DFT results

At the r²SCAN+SOC level, the v_Mg^0 defect in Mg2BiO4 (I41/amd, No. 141) (28 atoms per supercell, pure elements as reference) (remark: doubtful: it includes the strain energy of another functional's geometry) shows an E_form of 6.97 eV.
According to optB88-vdW, a neutral Mo-on-W antisite (next to 4 Mo and 4 W) in W3Mo (P4/mmm) (32-atom cell, W-rich) has an E_form of 0.02 eV.
According to HSE06, the v_Al^0 defect (site 1 of 2) in MgAl4O7 (C2/c, No. 15) (48 atoms per supercell, pure elements as reference) has an E_form of 13.07 eV.
At the GAM level, a neutral Sr interstitial in Sr3Ru4Sn4 (I-42m) (33-atom cell, from the pure elements) (remark: doubtful: it includes the strain energy of another functional's geometry) shows an E_form of 3.17 eV.
At the HSE06 level, a neutral S interstitial in CdHg4SSe4 (Imm2) (30-atom cell, from the pure elements) (remark: doubtful: it includes the strain energy of another functional's geometry) shows an E_form of 1.40 eV.
At the HSE06 level, the Mg_Mo^0 defect in MgMo2Si2 (P4/mbm, No. 127) (30 atoms per supercell, pure elements as reference) (remark: doubtful: it includes the strain energy of another functional's geometry) shows an E_form of 2.41 eV.
According to r²SCAN, the In_Al^0 defect in Ti2Pd2Au2InAl (P-4m2, No. 115) (32 atoms per supercell, pure elements as reference) has an E_form of 0.58 eV.
According to SevenNet-0 (machine-learned potential), the Xe_i^0 defect in monoclinic Rb2KYF6 (40 atoms per supercell, pure elements as reference) has an E_form of 2.70 eV.
At the r²SCAN level, the v_Bi^0 defect in Au3InSbBi (P21/m, No. 11) (24 atoms per supercell, pure elements as reference) (remark: doubtful: it includes the strain energy of another functional's geometry) shows an E_form of 0.02 eV.
According to PBEsol, a neutral Hf vacancy in a sheet of HfSe3 (32-atom cell, Hf-rich) has an E_form of 6.47 eV.
At the r²SCAN+D3(BJ) level, the v_Ba^0 defect (next to 8 Ba, 5 Ga and 2 Ge) in Ba4Ga3Ge (Pmm2, No. 25) (32 atoms per supercell, pure elements as reference) shows an E_form of 2.14 eV.
At the LDA level, the Bi_Sb^0 defect in Ge2BiSbSe5 (Cm, No. 8) (36 atoms per supercell, pure elements as reference) (remark: doubtful: it includes the strain energy of another functional's geometry) shows an E_form of -0.23 eV.